Simulation summary

With AFQMC on cohesion (against r²SCAN+rVV10), we obtain for CuAu-ordered copper gallium sulfide (P4̄m2, no. 115) a ΔE_coh (AFQMC − DFT) of -0.15 eV per atom.